Computed values

Compound & Symmetry & System & Theory & Remark & Result \\
\hline
La$_{3}$Ru$_{2}$Cu$_{4}$ & C2/m & (0 1 0) surface, 8.4 Å slab & vdW-DF3-opt2 & - & density of states within about 0.2 eV of the Fermi level 0.430 states/eV per atom \\
LaAl & Cmcm & Cd-on-Al substitution (10-fold site), 1 of 16 replaced & hybrid DFT (HSE06) & doubtful & substitution energy 0.47 eV \\